Simulation summary

Si₂N₂O/Si(001) interface, Si atom (bonded to 1 N at 1.76 Å and 3 Si at 2.35 to 2.47 Å; 1.3 Å from the defect's centre; 0.7 Å into the Si from the interface) at an O vacancy (charge 0; 0.5 Å into the amorphous Si2N2O from the interface) in a stack by PBEsol ΔSCF on HSE06 geometries (remark: atoms' shifts narrowly missed their lab check; one small model of the interface; the frozen core made Si's shifts 12% too large in test molecules) => core-level Si 2p binding-energy shift (relative to the same atom without the defect) -0.52 eV, initial-state part of the Si 2p shift (relative to the same atom without the defect) -0.26 eV, final-state (screening) part of the Si 2p shift (relative to the same atom without the defect) -0.26 eV
Si₃N₄/Si(111) interface, Si atom (bonded to 2 N at 1.76 to 1.79 Å and 2 Si at 2.32 to 2.52 Å; 1.1 Å from the defect's centre; 2.4 Å into the amorphous Si3N4 from the interface) at an N vacancy (charge -1; 2.2 Å into the amorphous Si3N4 from the interface) in a stack by HSE06 ΔSCF (remark: atoms' shifts narrowly missed their lab check; one small model of the interface; the frozen core made Si's shifts 12% too large in test molecules) => core-level Si 2p binding-energy shift (relative to the same atom without the defect) -1.27 eV
strained Si pseudomorphic on Si₀.₇₅Ge₀.₂₅(001), Si atom (bonded to 4 Si at 2.36 to 2.37 Å; 2.5 Å from the defect's centre; 0.7 Å into the Si from the interface) at interstitial H (charge -1; 1.9 Å into the Si from the interface) in a stack by r2SCAN ΔSCF on HSE06 geometries (remark: atoms' shifts narrowly missed their lab check; one small model of the interface; the frozen core made Si's shifts 12% too large in test molecules) => core-level Si 2p binding-energy shift (relative to the same atom without the defect) -0.35 eV
SiO2 on Si(111), Si atom (bonded to 3 O at 1.61 to 1.63 Å and 1 Si at 2.48 Å; 1.2 Å from the defect's centre; 2.1 Å into the amorphous SiO2 from the interface) at an O vacancy (charge 0; 1.0 Å into the amorphous SiO2 from the interface) in a stack by HSE06 ΔSCF (remark: atoms' shifts narrowly missed their lab check; one small model of the interface; the frozen core made Si's shifts 12% too large in test molecules; includes this model's interface dipole) => core-level Si 2p binding-energy shift (relative to the mean line inside the Si without the defect) 2.89 eV
α-quartz GeO2 in P3121, Hf on Ge's site next to Si on Ge's site, charge 0, atom: Si with 4 O at 1.61 to 1.64 Å, part of the defect by HSE06 ΔSCF on r2SCAN geometries (remark: such values missed their lab check; the frozen core may make Si's shifts 10 to 20% too large) => core-level Si 2p binding-energy shift (relative to Si on Ge's site at charge 0) -0.27 eV
cubic BAs in F-43m, silicon–hydrogen defect pair (Si_{As}–Hᵢ), charge 0, atom: Si with 1 H at 1.58 Å and 3 B at 1.98 to 2.00 Å, part of the defect by PBEsol ΔSCF on r2SCAN geometries (remark: such values missed their lab check; one k-point can split like atoms by about 0.3 eV; the frozen core may make Si's shifts 10 to 20% too large) => core-level Si 2p binding-energy shift (relative to Si on B's site at charge +1) -0.96 eV
Si₃N₄ on polar GaN surfaces, Si atom (bonded to 4 N at 1.72 to 1.82 Å; 3.0 Å from the defect's centre; 4.1 Å into the amorphous Si3N4 from the interface at the Ga face (0001) of GaN) at an N vacancy (charge +3; 5.1 Å into the amorphous Si3N4 from the interface at the Ga face (0001) of GaN) in a stack by PBEsol ΔSCF on HSE06 geometries (remark: atoms' shifts narrowly missed their lab check; one small model of the interface; includes a wider rearrangement of the stack; a lower structure may be missing; the frozen core made Si's shifts 12% too large in test molecules) => core-level Si 2p binding-energy shift (relative to the mean line inside the amorphous Si3N4 without the defect) 1.22 eV, initial-state part of the Si 2p shift (relative to the mean line inside the amorphous Si3N4 without the defect) 1.30 eV, final-state (screening) part of the Si 2p shift (relative to the mean line inside the amorphous Si3N4 without the defect) -0.08 eV
m-HfO₂(001) on a-SiO₂, Si atom (bonded to 1 H at 1.46 Å and 3 O at 1.60 to 1.64 Å; bonded to the added H; 1.8 Å into the amorphous SiO2 from the interface) at interstitial H (charge -1; 3.1 Å into the amorphous SiO2 from the interface) in a stack by PBEsol ΔSCF on HSE06 geometries (remark: atoms' shifts narrowly missed their lab check; one small model of the interface; the frozen core made Si's shifts 12% too large in test molecules) => core-level Si 2p binding-energy shift (relative to the same atom without the defect) -0.38 eV, initial-state part of the Si 2p shift (relative to the same atom without the defect) -0.44 eV, final-state (screening) part of the Si 2p shift (relative to the same atom without the defect) 0.06 eV